Calculated properties

[RPBE ΔSCF on r²SCAN+rVV10 geometries] bare Mo(110), C atom (bonded to 3 H and S) of intact adsorbed MeSH, coverage 0.89 per nm² (remark: not checked against measurements; at best metastable, as a reacted form is lower): core-level C 1s binding-energy shift (relative to C bonded to 3 H and S in gaseous MeSH, after adding the adsorbate-free surface's work function) = -2.03 eV
[HSE06 ΔSCF on r²SCAN+rVV10 geometries] α-cristobalite SiO2(101) slab carrying 4.9 NH2 per nm² of surface, C atom (in C3H9Si; bonded to 3 H and Si; one of 3 alike) of the adsorbed product of the step N-H* + SiMe3(NMe2) → N-SiMe3* + HNMe2, surface coverage 0.61 nm⁻² (remark: not checked against measurements; one of several forms of this termination; the surface is metastable, as it has a lower form; the product may have lower forms): core-level C 1s binding-energy shift (relative to C bonded to 3 H and Si in gaseous SiMe3(NMe2)) = -1.11 eV
[r²SCAN ΔSCF on r²SCAN+rVV10 geometries] clean α-Al2O3(0001), C atom (bonded to 3 H and C; C-C 1.55 Å; one of 3 alike) of intact adsorbed W(NtBu)2(NMe2)2, surface coverage 0.73 nm⁻² (remark: not checked against measurements): core-level C 1s binding-energy shift (relative to C bonded to 3 H and C in gaseous W(NtBu)2(NMe2)2) = 0.90 eV, initial-state part of the C 1s shift (relative to C bonded to 3 H and C in gaseous W(NtBu)2(NMe2)2) = 1.69 eV, final-state (screening) part of the C 1s shift (relative to C bonded to 3 H and C in gaseous W(NtBu)2(NMe2)2) = -0.79 eV
[PBEsol ΔSCF on r²SCAN+rVV10 geometries] hydroxylated monoclinic HfO2(-111), with 2.3 terminal OH and 2.3 bridging OH per nm², C atom (in C5HF6O2; bonded to 3 F and C; one of 2 alike) of reacted hexafluoroacetylacetone (enol) (split into C5HF6O2 (on Hf) and H (on O)), coverage 0.76 per nm² (remark: not checked against measurements; other products may be lower): core-level C 1s binding-energy shift (relative to C bonded to 3 F and C in gaseous Hhfac, 1.32, 1.34, 1.35 and 1.54 Å from its heavy neighbours) = -1.25 eV
[PBEsol ΔSCF on r²SCAN+rVV10 geometries] Si(100)-(2×1), with one H on each dimer atom, C atom (in C8H11O2Si; bonded to 2 C and Si) of the adsorbed product of the step Si-H* + SiPh(OMe)3 → Si-SiPh(OMe)2* + MeOH, coverage 0.85 per nm² (remark: not checked against measurements; the product may have lower forms): core-level C 1s binding-energy shift (relative to C bonded to 2 C and Si in gaseous SiPh(OMe)3) = -0.88 eV
[PBEsol ΔSCF on r²SCAN+rVV10 geometries] pristine RuAl(110), C atom (in C2CoNO3; bonded to O and Co, and to 2 Ru and Al of the surface) of reacted Co(CO)3(NO) (split into C2CoNO3 (on Al and Ru) and CO (on Ru)), surface coverage 1.00 nm⁻² (remark: not checked against measurements; other products may be lower): core-level C 1s binding-energy shift (relative to C bonded to O and Co in gaseous Co(CO)3(NO), after adding the adsorbate-free surface's work function) = -3.56 eV
[PBEsol ΔSCF on r²SCAN+rVV10 geometries] NH2/NH-terminated a-Si3N4 (4.3 NH2 nm⁻², 4.3 NH nm⁻²), C atom (bonded to H, O and C, and to N of the surface) of intact adsorbed MeCHO, surface coverage 0.86 nm⁻² (remark: not checked against measurements; one small patch, and a learned potential made the glass; the surface is metastable, as it has a lower form; at best metastable, as a reacted form is lower): core-level C 1s binding-energy shift (relative to C bonded to H, O and C in gaseous MeCHO) = -2.96 eV
[RPBE ΔSCF on r²SCAN+rVV10 geometries] pristine W(110), C atom (bonded to H, 2 C and Ru; C-C 1.42 to 1.47 Å, C-Ru 2.17 Å) of intact adsorbed Ru(EtCp)2, surface coverage 0.88 nm⁻² (remark: not checked against measurements; partly dissociated, with a bond stretched by over 18%): core-level C 1s binding-energy shift (relative to C bonded to H, 2 C and Ru in gaseous Ru(EtCp)2, 1.43, 1.43 and 2.18 Å from its heavy neighbours, after adding the adsorbate-free surface's work function) = -0.80 eV
[r²SCAN ΔSCF on r²SCAN+rVV10 geometries] Ru(0001)-(2×2) with 0.25 ML of O in hcp sites, C atom (bonded to N and 3 C) of intact adsorbed tBuNH2, surface coverage 0.99 nm⁻² (remark: not checked against measurements; the hole is probably overscreened in this small cell): core-level C 1s binding-energy shift (relative to C bonded to N and 3 C in gaseous tBuNH2, after adding the adsorbate-free surface's work function) = -0.24 eV, final-state (screening) part of the C 1s shift (relative to C bonded to N and 3 C in gaseous tBuNH2, after adding the adsorbate-free surface's work function) = -1.86 eV
[r²SCAN ΔSCF on r²SCAN+rVV10 geometries] pristine NiAl(110), C atom (bonded to 3 H and O; one of 4 alike) of intact adsorbed Ti(OMe)4, surface coverage 1.08 nm⁻² (remark: not checked against measurements): core-level C 1s binding-energy shift (relative to C bonded to 3 H and O in gaseous Ti(OMe)4, after adding the adsorbate-free surface's work function) = -0.72 eV, initial-state part of the C 1s shift (relative to C bonded to 3 H and O in gaseous Ti(OMe)4, after adding the adsorbate-free surface's work function) = 1.30 eV, final-state (screening) part of the C 1s shift (relative to C bonded to 3 H and O in gaseous Ti(OMe)4, after adding the adsorbate-free surface's work function) = -2.02 eV
[HSE06 ΔSCF on r²SCAN+rVV10 geometries] ZrO2(-111) (monoclinic, clean surface), C atom (bonded to 3 C and Ru; one of 2 alike) of intact adsorbed Ru(EtCp)2, surface coverage 0.75 nm⁻² (remark: not checked against measurements): core-level C 1s binding-energy shift (relative to C bonded to 3 C and Ru in gaseous Ru(EtCp)2) = 0.15 eV
[HSE06 ΔSCF on r²SCAN+rVV10 geometries] bare hexagonal La2O3(0001), C atom (in C3H9Si; bonded to 3 H and Si, and to La of the surface) of the adsorbed product of the step SiMe3(NMe2) → SiMe3* + NMe2*, coverage 0.83 per nm² (remark: not checked against measurements; the product may have lower forms; a little less sure, as it converged slowly): core-level C 1s binding-energy shift (relative to C bonded to 3 H and Si in gaseous SiMe3(NMe2)) = -0.79 eV
[RPBE ΔSCF on r²SCAN+rVV10 geometries] bare Rh(111), C atom (bonded to H and 2 C, and to Rh of the surface; one of 6 alike) of intact adsorbed benzene, coverage 1.01 per nm² (remark: not checked against measurements): core-level C 1s binding-energy shift (relative to C bonded to H and 2 C in gaseous C6H6, after adding the adsorbate-free surface's work function) = -0.96 eV
[RPBE ΔSCF on r²SCAN+rVV10 geometries] bare C54-phase TiSi2(001), C atom (bonded to H and 2 C; one of 2 alike) of intact adsorbed HfCp(NMe2)3, surface coverage 0.64 nm⁻² (remark: not checked against measurements; the thin slab distorts; the surface is metastable, as it has a lower form; partly dissociated, with a bond stretched by over 18%): core-level C 1s binding-energy shift (relative to C bonded to H, 2 C and Hf in gaseous HfCp(NMe2)3, after adding the adsorbate-free surface's work function) = -1.96 eV
[HSE06 ΔSCF on r²SCAN+rVV10 geometries] pristine AlN(10-10), C atom (bonded to H and 2 C; C-C 1.38 to 1.39 Å; one of 2 alike) of intact adsorbed pyridine, surface coverage 1.08 nm⁻² (remark: not checked against measurements; less sure, as electrons probably drifted into a level that the hole pulls down): core-level C 1s binding-energy shift (relative to C bonded to H and 2 C in gaseous pyridine, 1.39 and 1.39 Å from its heavy neighbours) = 0.24 eV
[r²SCAN ΔSCF on r²SCAN+rVV10 geometries] pristine Cu(111), C atom (in CH3O; bonded to 3 H and O) of reacted Ge(OMe)4 (split into C3H9GeO3 (on Cu) and CH3O (on Cu)), surface coverage 1.14 nm⁻² (remark: not checked against measurements; other products may be lower): core-level C 1s binding-energy shift (relative to C bonded to 3 H and O in gaseous Ge(OMe)4, after adding the adsorbate-free surface's work function) = -1.49 eV, initial-state part of the C 1s shift (relative to C bonded to 3 H and O in gaseous Ge(OMe)4, after adding the adsorbate-free surface's work function) = 0.81 eV, final-state (screening) part of the C 1s shift (relative to C bonded to 3 H and O in gaseous Ge(OMe)4, after adding the adsorbate-free surface's work function) = -2.30 eV
[PBEsol ΔSCF on HSE06 geometries] SiO2 on the {0001} faces of 4H-SiC (structural model 2), C atom (bonded to 3 Si at 1.78 to 1.79 Å; 0.0 Å from the defect's centre; 0.8 Å into the 4H-SiC from the interface at the C face (000-1) of 4H-SiC) at a C dangling bond (backed by three Si) (charge -1; 0.8 Å into the 4H-SiC from the interface at the C face (000-1) of 4H-SiC) in a stack (remark: atoms' shifts narrowly missed their lab check; one small model of the interface): core-level C 1s binding-energy shift (relative to the same atom without the defect) = -2.23 eV, initial-state part of the C 1s shift (relative to the same atom without the defect) = -1.76 eV, final-state (screening) part of the C 1s shift (relative to the same atom without the defect) = -0.47 eV
[r²SCAN ΔSCF on r²SCAN+rVV10 geometries] clean (010)-oriented NiSi surface (Pnma convention, b shorter than a and c), C atom (in C8H13Pt; bonded to 3 H and Pt; C-Pt 2.07 Å) of reacted Pt(MeCp)Me3 (split into C8H13Pt (on Si) and CH3 (on Si)), surface coverage 0.89 nm⁻² (remark: not checked against measurements; the thin slab distorts; the surface is metastable, as it has a lower form; other products may be lower): core-level C 1s binding-energy shift (relative to C bonded to 3 H and Pt in gaseous Pt(MeCp)Me3, after adding the adsorbate-free surface's work function) = -0.59 eV, initial-state part of the C 1s shift (relative to C bonded to 3 H and Pt in gaseous Pt(MeCp)Me3, after adding the adsorbate-free surface's work function) = 1.28 eV, final-state (screening) part of the C 1s shift (relative to C bonded to 3 H and Pt in gaseous Pt(MeCp)Me3, after adding the adsorbate-free surface's work function) = -1.87 eV
[HSE06 ΔSCF on r²SCAN+rVV10 geometries] bare wurtzite ZnO(10-10), C atom (in C9H24HfN3; bonded to 3 H and C; one of 3 alike) of the adsorbed product of the step Hf(NEtMe)4 → Hf(NEtMe)3* + NEtMe*, coverage 0.75 per nm² (remark: not checked against measurements; the product may have lower forms): core-level C 1s binding-energy shift (relative to C bonded to 3 H and C in gaseous Hf(NEtMe)4) = -0.02 eV
[HSE06 ΔSCF on r²SCAN+rVV10 geometries] amorphous InGaZnO4 surface with OH at an areal density of 6.9 nm⁻², C atom (in C2H6GaO; bonded to 2 H, C and Ga) of the adsorbed product of the step O-GaEt2* + H2O → O-GaEt(OH)* + C2H6 (earlier: GaEt3 binds at O-H and loses Et as C2H6), surface coverage 0.86 nm⁻² (remark: not checked against measurements; one small patch, and a learned potential made the glass; the surface is metastable, as it has a lower form; the product may have lower forms): core-level C 1s binding-energy shift (relative to C bonded to 2 H, C and Ga in gaseous GaEt3) = 0.00 eV
[PBEsol ΔSCF on r²SCAN+rVV10 geometries] (2×2)-O_fcc/Ir(111) at θ_O = 0.25, C atom (in CH3In; bonded to 3 H and In) of reacted InMe3 (split into CH3In (on Ir) and 2 × CH3 (on Ir)), surface coverage 0.98 nm⁻² (remark: not checked against measurements; other products may be lower): core-level C 1s binding-energy shift (relative to C bonded to 3 H and In in gaseous InMe3, after adding the adsorbate-free surface's work function) = 0.20 eV
[r²SCAN ΔSCF] 4H-silicon carbide, substitutional O on the C site (O_C), 4H polytype, charge +2, on the C site with 4 Si at 1.88 to 1.90 Å, atom: C with 4 Si at 1.84 to 1.93 Å, 3.1 Å from the defect (remark: such values missed their lab check): core-level C 1s binding-energy shift (relative to the same site in the perfect crystal) = 0.98 eV, core-level C 1s binding-energy shift (relative to the mean over C's sites in the perfect crystal) = 1.01 eV, initial-state part of the C 1s shift (relative to the same site in the perfect crystal) = 0.98 eV, final-state (screening) part of the C 1s shift (relative to the same site in the perfect crystal) = 0.00 eV